Calculated properties

Formula & Symmetry & System & Theory & Remark & Result \\
\hline
Sc3AlN4 & Pmmm & +1.5% biaxial strain in the (100) plane & DFT-r2SCAN & - & strain energy per atom 7.216 meV/atom; average of the two in-plane principal stresses (tension taken as positive) 7.390 GPa \\
NbSF2 & P4/mmm & -1.5% biaxial strain in the (001) plane & revPBE & doubtful & strain energy per atom 7.577 meV/atom \\
InGaAl2N4 & Pm & +1.5% shear strain between [001] and [010] & PET-OMat-S (machine-learned potential) & - & strain energy per atom 0.781 meV/atom; σ$_{shear}$ 1.394 GPa \\
Heusler AlFe$_2$Mn & Fm$\bar{3}$m & ε_[110] = +2.4%, uniaxial & CHGNet 0.3.0 (machine-learned potential) & not the ground state & strain energy per atom 2.406 meV/atom; uniaxial tensile stress (negative in compression) 3.004 GPa \\
TaRu3 & Pm-3m & +1.5% uniaxial strain along [110] & LAK & doubtful: the k-mesh, or the interpolation on it, may be too coarse & strain energy per atom 2.798 meV/atom; uniaxial tensile stress (negative in compression) 4.326 GPa \\
zinc metasilicate (ZnSiO$_3$) & C2/m & under biaxial strain of -2.4% in the (010) plane & rigid-ion Morse (force field) & doubtful: it relaxed to a cell whose proportions differ from the given one's by over 8% & strain energy per atom 7.135 meV/atom; average of the two in-plane principal stresses (tension taken as positive) -4.206 GPa \\
NbTa$_2$AsO$_{10}$ & Amm2 & +3% equibiaxial strain in (001), other strain components zero & DFT-PBE & doubtful & strain energy per atom 17.61 meV/atom \\
ordered Sn$_{0.1}$Ge$_{0.9}$ & Imm2 & -3% equibiaxial strain in (100), other strain components zero & MACE-MPA-0 (machine-learned potential) & - & strain energy per atom 24.89 meV/atom; average of the two in-plane principal stresses (tension taken as positive) -5.869 GPa \\
ordered CdS$_{0.5}$Te$_{0.5}$ & P$\bar{4}$m2 & under biaxial strain of +1.5% in the (110) plane & WC & - & strain energy per atom 1.656 meV/atom; average of the two in-plane principal stresses (tension taken as positive) 0.571 GPa \\
wurtzite beryllium oxide & P6$_3$mc & +3% strain along the [11$\bar{2}$0] axis, no transverse cell relaxation & MACE-MPA-0 (machine-learned potential) & - & strain energy per atom 6.999 meV/atom; uniaxial tensile stress (negative in compression) 10.24 GPa \\
NiAuSn$_8$ intermetallic & C222 & ε_[001] = +1.5%, uniaxial & PET-OMAD-S (machine-learned potential) & - & strain energy per atom 1.263 meV/atom; uniaxial tensile stress (negative in compression) 1.120 GPa \\
α-PbO & P4/nmm & -1% biaxial strain in the (001) plane & PBE+D3(BJ) & - & strain energy per atom 1.449 meV/atom; average of the two in-plane principal stresses (tension taken as positive) -1.121 GPa \\
Ba$_2$TiSnO$_6$ (barium titanium tin oxide) & P4/mmm & under biaxial strain of +2% in the (001) plane & MACE-MPA-0 (machine-learned potential) & - & strain energy per atom 8.999 meV/atom; average of the two in-plane principal stresses (tension taken as positive) 4.994 GPa \\
LiLa2RuO6 & P21/c & -2.25% biaxial strain in the (010) plane & PET-OMat-S (machine-learned potential) & - & strain energy per atom 7.187 meV/atom; average of the two in-plane principal stresses (tension taken as positive) -4.216 GPa \\
H$_{2}$HgO$_{4}$Sn & No. 26 & +2% equibiaxial strain in (001) & DFT-r2SCAN & - & strain energy per atom 3.930 meV/atom; average of the two in-plane principal stresses (tension taken as positive) 3.006 GPa \\
Nb$_3$TiCN$_3$ & P4/mmm & under biaxial strain of -1% in the (001) plane & DFT-PBEsol & doubtful & strain energy per atom 4.576 meV/atom \\
sodium orthosilicate (Na$_4$SiO$_4$) & P$\bar{1}$ & ε_[010] = -3%, uniaxial & PET-OMat-S (machine-learned potential) & - & strain energy per atom 3.366 meV/atom; uniaxial tensile stress (negative in compression) -2.713 GPa \\
LaYAl$_2$O$_6$ (lanthanum yttrium aluminum oxide) & R32 & under biaxial strain of +2% in the (0001) plane & PET-MAD-S 1.6 (machine-learned potential) & - & strain energy per atom 11.50 meV/atom; average of the two in-plane principal stresses (tension taken as positive) 8.515 GPa \\
L10 AuAg & P4/mmm & +3% uniaxial strain along [100] & EAM (force field) & - & strain energy per atom 4.352 meV/atom; uniaxial tensile stress (negative in compression) 2.542 GPa \\
CdSiNSb & P3m1 & ε_[1$\bar{1}$00] = +1.5%, uniaxial & DFT-PBE & - & strain energy per atom 1.410 meV/atom; uniaxial tensile stress (negative in compression) 1.463 GPa \\
ScInGaAlO6 & R3 & -1.5% biaxial strain in the (0001) plane & PET-OMAD-S (machine-learned potential) & - & strain energy per atom 6.245 meV/atom; average of the two in-plane principal stresses (tension taken as positive) -6.491 GPa \\
ordered Sc$_{0.5}$Al$_{0.5}$N & P4/mmm & +1.6% equibiaxial strain in (100), other strain components zero & DFT-PBEsol & - & strain energy per atom 8.824 meV/atom; average of the two in-plane principal stresses (tension taken as positive) 8.617 GPa \\
ordered Zr$_{0.5}$Hf$_{0.5}$O$_2$ & P$\bar{4}$m2 & +2% equibiaxial strain in (001), other strain components zero & RPBE & - & strain energy per atom 14.32 meV/atom; average of the two in-plane principal stresses (tension taken as positive) 9.814 GPa \\
Ti3SiO8 & Cmmm & +1.2% shear strain between [010] and [100] & SevenNet-l3i5+D3(BJ) (machine-learned potential) & - & strain energy per atom 0.219 meV/atom; σ$_{shear}$ 0.594 GPa \\